Computed values

Calculations on thermal ALD of W on W(110) from W((CH3)3CN)2(N(CH3)2)2, then Al(CH3)3 (doses: 10 Pa for 2 s then 100 Pa for 10 s, with 5 s purges) with a mean-field microkinetic model on RPBE//rev-vdW-DF2 (worse than guessing on published processes) (remark: this model missed its lab check; the model has no sink for the precursor's carbon, so any that stays limits growth; no growth of W, with solid C favoured; that may be false, as this functional puts deposition too far uphill) yield a net growth per cycle (GPC) of W at 100 °C of 0.00 atoms/nm², a net growth per cycle (GPC) of W at 200 °C of 0.00 atoms/nm², a net growth per cycle (GPC) of W at 300 °C of 0.00 atoms/nm² and a net growth per cycle (GPC) of W at 400 °C of 0.00 atoms/nm².